Simulation summary

| Crystal | Functional | Remark | Electron barrier [eV] | Hole barrier [eV] |
|---|---|---|---|---|
| Fm-3m ErSb(100) on I-42m Cu2CdSnTe4(001) | r2SCAN+rVV10 with HSE06 band edges | this method failed a lab check: a barrier's change between two metals on one substrate; 4f levels left out | 0.00 | 0.51 |
| VPd2/GaN(000-1) | r2SCAN with HSE06 band edges | this method failed its lab check | 1.13 | 2.02 |
| Ti2C(100) [Fd-3m]/GeTe(100) [Fm-3m] Schottky contact | r2SCAN+rVV10 with HSE06 band edges | this method failed a lab check: a barrier's change between two metals on one substrate | 0.28 | 0.00 |
| Hf/diamond(110) | r2SCAN with HSE06 band edges | this method failed its lab check | 4.19 | 1.11 |